First-principles data

Task: estimate the SevenNet-0 (machine-learned potential) result for the rhombohedral Rh$_{2}$Co$_{5}$Ni (11$\bar{2}$0) surface in R3m (5.1 Å thick film).
Answer: surface energy 2.36 J/m²